Crystal	Symmetry	Theory	Lattice constant a [Å]	Lattice constant c [Å]	lab value
D022 TaAl3	I4/mmm	AM05	3.828	8.492	a = 3.851, c = 8.558 Å (D0_22)